{"formula": "monoclinic HfO2", "case": "nearest-neighbor S_O–Mg_Hf pair, q = +2, 3-fold coordinated O site, host O–Hf bond lengths 2.04–2.14 Å", "xc": "DFT-r2SCAN", "remark": "such values missed their lab check, which had only other elements; the frozen core may make Hf's shifts 10 to 20% too large", "Hf 4f binding energy shift relative to defect-free bulk in the initial-state approximation (single atom 3.2 Å from the defect centre) [eV]": 0.55, "hafnium 4f initial-state core-level shift (CLS) in binding energy with respect to the pristine crystal, for the one atom with the lower value among 2 inequivalent types 3.6 Å from the center of the defect [eV]": 0.28, "initial-state ΔEB(Hf 4f) w.r.t. perfect crystal (one atom at r = 3.6 Å from defect center, higher-valued of 2 site types at this r) [eV]": 0.68}